the Ti vacancy on Al/Ti-terminated L10 TiAl(101), ideal cut
functional: DFT (PBEsol)
remark: not checked against measurements; may include the magnetism of the slab's underside; uses lower magnetic states in which it wasn't relaxed
effective formation energy E$_{f}$,eff at T = 300 °C, referenced to the stoichiometric bulk: 0.85 eV

Ti atom adsorbed on Si-terminated C54-TiSi$_{2}$(111), top atoms shifted to the lowest form found in the cut's own cell, with a the shortest axis and c the longest
functional: r2SCAN meta-GGA
remark: not checked against measurements
effective formation energy E$_{f}$,eff at T = 300 °C, referenced to the stoichiometric bulk: 0.71 eV

the Si adatom on Os/Si-terminated CsCl-type OsSi(110), ideal cut
functional: r2SCAN meta-GGA
remark: not checked against measurements; this ideal face wouldn't be stable in equilibrium; uses lower magnetic states in which it wasn't relaxed
effective formation energy E$_{f}$,eff at T = 300 °C, referenced to the stoichiometric bulk: 0.04 eV

Al monovacancy on the Al termination of CsCl-type ScAl(100), without reconstruction, thermodynamically most stable termination
functional: DFT (PBEsol)
remark: not checked against measurements
effective formation energy E$_{f}$,eff at T = 300 °C, referenced to the stoichiometric bulk: 0.61 eV

Al vacancy on Al/Pt-terminated fluorite PtAl2(110), non-reconstructed surface
functional: r2SCAN meta-GGA
remark: not checked against measurements; this ideal face wouldn't be stable in equilibrium
effective formation energy E$_{f}$,eff at T = 300 °C, referenced to the stoichiometric bulk: 1.05 eV

ZrAl [Cmcm], interstitial Al
functional: DFT (PBEsol)
remark: not checked against measurements
effective defect formation energy in the stoichiometric compound at 300 °C: 2.51 eV

the Sc vacancy on Sc/Si-terminated CrB-type ScSi(010), ideal cut, lowest-energy termination
functional: RPBE
remark: not checked against measurements
effective formation energy E$_{f}$,eff at T = 300 °C, referenced to the stoichiometric bulk: 0.53 eV

Sc adatom on Al/Sc-terminated C15 Al2Sc(110), without reconstruction, thermodynamically most stable termination
functional: r2SCAN meta-GGA
remark: not checked against measurements; its lowest form is Sc on Al's site plus Al adatom; uses lower magnetic states in which it wasn't relaxed; this ideal face wouldn't be stable in equilibrium
effective formation energy E$_{f}$,eff at T = 300 °C, referenced to the stoichiometric bulk: 0.59 eV

RhSi [P2$_{1}$3], Rh monovacancy (V$_{Rh}$)
functional: r2SCAN meta-GGA
remark: this method missed its lab check on diffusion in compounds
effective defect formation energy in the stoichiometric compound at 300 °C: 1.14 eV

Ni$_{2}$Al$_{3}$ [P$\bar{3}$m1], Ni interstitial (Ni$_{i}$)
functional: DFT (PBEsol)
remark: not checked against measurements
effective defect formation energy in the stoichiometric compound at 300 °C: 0.53 eV

PdSi [Pnma], Si interstitial (Si$_{i}$)
functional: RPBE
remark: not checked against measurements; its lowest form is Si on Pd's site plus Pd interstitial
effective defect formation energy in the stoichiometric compound at 300 °C: 2.21 eV
binding energy of the complex for Si on Pd's site and Pd interstitial (positive = bound): 0.95 eV

adatom of zirconium on the CrB-type ZrSi(111) surface terminated by both Si and Zr atoms, without reconstruction, thermodynamically most stable termination
functional: r2SCAN meta-GGA
remark: not checked against measurements; uses lower magnetic states in which it wasn't relaxed
effective formation energy E$_{f}$,eff at T = 300 °C, referenced to the stoichiometric bulk: 2.75 eV

the Ru vacancy on Al-terminated Os2Al3-type Ru2Al3(001), ideal cut, lowest-energy termination
functional: RPBE
remark: not checked against measurements; uses lower magnetic states in which it wasn't relaxed
effective formation energy E$_{f}$,eff at T = 300 °C, referenced to the stoichiometric bulk: 1.38 eV

Al$_{3}$Ti [I4/mmm], Ti monovacancy (V$_{Ti}$), D0_22 structure
functional: r2SCAN meta-GGA
remark: this method missed its lab check on diffusion in compounds
effective defect formation energy in the stoichiometric compound at 300 °C: 1.49 eV

ZrSi$_{2}$ [Cmcm], Zr interstitial (Zr$_{i}$)
functional: RPBE
remark: not checked against measurements
effective defect formation energy in the stoichiometric compound at 300 °C: 5.80 eV
binding energy of the complex for Zr on Si's site and Si interstitial (positive = bound): 0.61 eV

Ru$_{2}$Si [Pnma], Si monovacancy (V$_{Si}$)
functional: DFT (PBEsol)
remark: the same calculation in r2SCAN missed its lab check on diffusion in compounds; its lowest form is Ru vacancy plus Ru on Si's site
effective defect formation energy in the stoichiometric compound at 300 °C: 2.41 eV